Computed values

At the HSE06 hybrid DFT level, Re2S2SeTe (P-1, #2) shows a calculated layer band gap of 1.44 eV.
At the HSE06 hybrid DFT level, BrClGePr2 (P3m1, #156) (remark: 4f levels left out) shows a calculated layer band gap of 0.54 eV.
According to HSE06 hybrid DFT, InSe3 (P1, #1) has a calculated layer band gap of 1.75 eV.
At the HSE06 hybrid DFT level, C2H6ClCuSe (P21/c, #14) shows a calculated layer band gap of 4.10 eV.
According to r²SCAN+rVV10, AsCeNSn (R-3m, #166) has a calculated layer band gap of 0.94 eV, a calculated layer least direct gap of 0.98 eV and a calculated layer band gap with spin-orbit coupling of 0.88 eV.
According to HSE06 hybrid DFT, TlSnBr2F (P21/m) has a calculated layer band gap of 3.54 eV.
According to HSE06 hybrid DFT, PdTe2 (Cmc21, #36) has a calculated layer band gap of 0.44 eV.
At the r²SCAN+rVV10 level, IrS4Ta (Pmn21, #31) shows a calculated layer band gap of 0.74 eV and a calculated layer band gap with spin-orbit coupling of 0.74 eV.
At the r²SCAN+rVV10 level, Br6CaCe (C2/m, #12) shows a calculated layer band gap of 1.22 eV.
At the r²SCAN+rVV10 level, PdS4Se2Ta2 (C2/m, #12) shows a calculated layer band gap of 0.00 eV.
According to HSE06 hybrid DFT, Ca2I6Mg (P-31m, #162) has a calculated layer band gap of 4.73 eV.
According to HSE06 hybrid DFT, In2S3 (Cmc21, #36) has a calculated layer band gap of 2.86 eV.